With DFT (PBE), we obtain for a (010) film of Ba2AlAs (about 8 Å thick (on the ordered crystal's own axes), with In for the outermost Al) a DOS within ~0.2 eV of EF of 1.024 states/eV per atom.